Computed values

intermetallic Ba2Zn3Sn5 (#72)
functional: r²SCAN
electric field gradient Vzz at Ba: 1.89 ×10²¹ V/m²
electric field gradient asymmetry η at the barium nucleus: 0.27
abs(CQ) for Ba: 10.8 MHz
position of the highest-frequency peak in the barium NQR spectrum: 5.47 MHz

niobium vanadium selenide Nb3VSe8 (#166)
functional: r²SCAN+rVV10
electric field gradient Vzz at Nb: -7.39 ×10²¹ V/m²
electric field gradient asymmetry η at the niobium nucleus: 0.06
abs(CQ) for Nb: 57.2 MHz
position of the highest-frequency peak in the niobium NQR spectrum: 9.53 MHz
electric field gradient Vzz at V: -3.64 ×10²¹ V/m²
electric field gradient asymmetry η at the vanadium nucleus: 0.14

Rb3Sn2I5Br2 (I4/mmm)
functional: r²SCAN+rVV10
electric field gradient Vzz at Sn: -1.10 ×10²¹ V/m²
electric field gradient asymmetry η at the tin nucleus: 0.00
electric field gradient Vzz at Br: 17.3 ×10²¹ V/m²
electric field gradient asymmetry η at the bromine nucleus: 0.00
abs(CQ) for Br: 129 MHz
position of the highest-frequency peak in the bromine NQR spectrum: 64.4 MHz

calcium nickel aluminum germanide Ca3NiAl3Ge2 (#189)
functional: r²SCAN
electric field gradient Vzz at Ge: -14.9 ×10²¹ V/m²
electric field gradient asymmetry η at the germanium nucleus: 0.00
abs(CQ) for Ge: 70.4 MHz
position of the highest-frequency peak in the germanium NQR spectrum: 11.7 MHz